{"formula": "In-Ga-Zn oxide (amorphous, 2:2:1 metal atomic ratio)", "case": "O atom (bonded to 4 In; 3.04 Å from the defect) at interstitial H (charge -1; as H on metal; nearest metals Zn at 1.9 Å, In at 1.9 Å, In at 2.1 Å, In at 3.2 Å and In at 3.3 Å)", "xc": "LAK on r²SCAN geometries", "remark": "such values missed their lab check; a learned potential made the glass; usually not the lowest form at this charge", "electric quadrupole coupling constant C_Q of the O-17 nucleus [MHz]": 1.37}
{"formula": "a-InGaZnO4 obtained at a quenching rate of 270 K ps⁻¹", "case": "O atom (bonded to 1 In, 1 Ga and 1 Zn at 1.92 to 2.07 Å), melt-quench model no. 7, without defects", "xc": "r²SCAN with semicore states", "remark": "such values missed their lab check; a learned potential made the glass; the sign means little, as η is near 1", "electric quadrupole coupling constant C_Q of the O-17 nucleus [MHz]": -5.65}